{"formula": "unsupported 6-cation-layer ZrO2 (-111) slab cleaved from the monoclinic P21/c phase", "case": "bare, doped with 1 Nb for Zr and 1 N for O per 44 Å² cell, dopants in the middle layers", "xc": "PBEsol on r2SCAN+rVV10 geometries", "remark": "not checked against measurements", "solution energy (taking up monoclinic NbON and giving off monoclinic ZrO2) [eV per Nb]": 0.556, "magnitude of the change on doping in the vacuum-level step [eV]": 0.04}